Computed values

## InSeO3F in P-1
vdW-DF3-opt1 results
calculated bandgap: 3.14 eV

## ZnCaMg$_2$O$_4$ in Pmm2, #25
PET-OMAD-S+D3(BJ) (machine-learned potential) results
remark: doubtful: the cell is unstable against strain in DFT
bulk modulus K: 152 GPa

## Bi2SSeTe in C2/m, No. 12
PBEsol+D3 results
calculated bandgap: 0.15 eV

## V2Te3, Bi substituting for Te (site 1 of 3) in a sheet, 5.56% Bi
BEEF-vdW results
density of states within about 0.4 eV of the Fermi energy: 0.627 states/eV per atom

## ZnCr$_2$N in Cmcm, #63
DFT (r2SCAN) results
density of states within about 0.4 eV of the Fermi energy: 0.853 states/eV per atom

## cubic double perovskite strontium aluminum niobate, gallium replacing niobium ($\mathrm{Ga_{Nb}}$), substitution level 1/4
DFT-PBEsol results
remark: doubtful
energy of substitution: 7.26 eV

## Al$_6$NiRu$_5$ in P4/mmm, #123, gold replacing ruthenium ($\mathrm{Au_{Ru}}$) (site 2 of 3), substitution level 1/20
rVV10 results
density of states within about 0.4 eV of the Fermi energy: 0.596 states/eV per atom

## Cu$_2$PtFe in P4mm, #99
DFT (LDA) results
remark: doubtful: it includes the strain energy of another functional's geometry
enthalpy of formation: 0.00 eV atom⁻¹

## Ga$_3$V in I4/mmm, #139, tin replacing gallium ($\mathrm{Sn_{Ga}}$) (site 2 of 2), substitution level 1/27
DFT-PBEsol results
energy of substitution: 1.11 eV

## ZrPdTe4 in P-3m1, neutral Te interstitial, 24-atom cell
rev-vdW-DF2 results
density of states within about 0.4 eV of the Fermi energy: 0.519 states/eV per atom

## Zr$_5$CaN$_6$ in C2/m, #12
DFT (r2SCAN) results
density of states within about 0.4 eV of the Fermi energy: 0.263 states/eV per atom

## Sn$_2$PdLa(100) surface in Cmcm, #63, 9.0-Å-thick slab
HISS results
density of states within about 0.2 eV of the Fermi energy: 0.383 states/eV per atom

## Pt2Pd9Cu in P4/mmm, neutral Cu-on-Pt antisite, 48-atom cell, from the pure elements
DFT (r2SCAN) results
ΔE$_f$: -0.09 eV

## tantalum monoxide (TaO) in Pm$\bar{3}$m, #221, (110) surface plane, 15.8-Å-thick slab
DFT (LDA) results
density of states within about 0.2 eV of the Fermi energy: 0.455 states/eV per atom

## BiSbSeTe$_2$, tin replacing antimony ($\mathrm{Sn_{Sb}}$) in a sheet, substitution level 1/7
hybrid DFT (HSE06) results
remark: doubtful
IP: 5.29 eV

## Ca$_3$Li$_4$Si$_2$N$_6$ in C2/m, #12, neutral antisite lithium on the calcium sublattice ($\mathrm{Li_{Ca}}$) (8-fold site), 30-atom supercell
hybrid DFT (HSE06) results
calculated largest eigenvalue gap in the neighborhood of the Fermi level: 3.453 eV
calculated HOMO-LUMO energy gap ΔE$_{HL}$: 0.000 eV
M$_{tot}$ per cell: 1 Bohr magnetons
highest spin magnetic moment among all atomic sites: 0.092 Bohr magnetons

## monoclinic wolframite scandium niobate
PBEsol+DMFT results
largest paramagnetic-state d-shell local moment at long times: 0.000 Bohr magnetons
maximum equal-time d-shell moment: 1.351 Bohr magnetons

## Pd$_{14}$CrV in P4/mmm, #123, neutral palladium-site vacancy ($\mathrm{v_{Pd}}$) (site 3 of 5), 32-atom supercell
HSE12s results
density of states within about 0.4 eV of the Fermi energy: 0.463 states/eV per atom
DOS spin polarization near E$_F$: 47.93 %
highest spin magnetic moment among all atomic sites: 3.745 Bohr magnetons

## VMnRbBr$_6$ in P312, #149
DFT (r2SCAN) results
a-axis length: 6.761 Å
lattice parameter c: 7.745 Å
density: 3.633 g cm⁻³
average nearest-neighbour interatomic distance: 2.668 Å
shortest nearest-neighbor distance: 2.558 Å

## Ga$_4$NP$_2$As in Cm, #8
PET-OMAD-S (machine-learned potential) results
enthalpy of formation: -0.30 eV atom⁻¹

## Sr$_2$BaO$_3$ in Immm, #71
hybrid DFT (HSE06) results
enthalpy of formation: -2.67 eV atom⁻¹

## AlZn$_4$Au$_3$Sr$_2$ in C222, #21, gallium replacing zinc ($\mathrm{Ga_{Zn}}$) (site 2 of 3), substitution level 1/12
DFT-PBEsol results
density of states within about 0.4 eV of the Fermi energy: 0.445 states/eV per atom

## Al$_{12}$Mn in Im$\bar{3}$, #204, tin replacing aluminum ($\mathrm{Sn_{Al}}$), substitution level 1/24
HISS results
density of states within about 0.4 eV of the Fermi energy: 0.218 states/eV per atom

## Pt$_2$VSSe$_5$, two-dimensional crystal
hybrid DFT (HSE06) results
a-axis length: 3.611 Å
b lattice parameter: 18.12 Å
z$_{max}$ − z$_{min}$ of the atomic positions: 3.124 Å

## V$_2$Ba$_2$O$_5$ in P4/mmm, #123, titanium replacing vanadium ($\mathrm{Ti_{V}}$), substitution level 1/8
OFR2 results
density of states within about 0.4 eV of the Fermi energy: 0.413 states/eV per atom
DOS spin polarization near E$_F$: 68.81 %
highest spin magnetic moment among all atomic sites: 1.974 Bohr magnetons

## Sn$_6$Cu$_5$Au(11$\bar{2}$0) surface in R$\bar{3}$, #148, 7.2-Å-thick slab
vdW-DF-cx results
workfunction: 4.18 eV

## Ga9Al6P3As10Te2 in P1, close pair
DFT-PBEsol results
remark: doubtful: a label or description may not fit the structure that was computed
E$_{int}$ of the pair (< 0 for attraction): 0.125 eV

## Mg2SbAsTe4Br2 in Cm
r2SCAN+rVV10 results
remark: doubtful: it includes the strain energy of another functional's geometry
enthalpy of mixing ΔH$_{mix}$ from the C2/m end members MgSbTe$_2$Br and MgAsTe$_2$Br: 2.556 meV/atom

## ordered TiBr$_{0.5}$I$_{2.5}$ in Amm2, #38, selenium replacing iodine ($\mathrm{Se_{I}}$) (site 2 of 3), substitution level 1/20
r2SCAN+D3(BJ) results
remark: doubtful: the cells may differ in a second way, such as a distortion that only some of them made, so their differences needn't come from the stated change
energy of substitution: 0.01 eV

## orthorhombic CaPtH4 in Immm, No. 71, (100)-oriented surface, 7.7 Å film
DFT (r2SCAN) results
calculated E$_g$^dir: 2.126 eV

## MoWNb$_2$Se$_8$ in P3m1, #156
hybrid DFT (HSE06) results
density of states within about 0.4 eV of the Fermi energy: 0.323 states/eV per atom

## TiZr$_5$N$_6$ in P$\bar{3}$m1, #164, neutral nitrogen-site vacancy ($\mathrm{V_{N}}$) (site 2 of 3), 36-atom supercell
DFT (LDA) results
density of states within about 0.4 eV of the Fermi energy: 0.365 states/eV per atom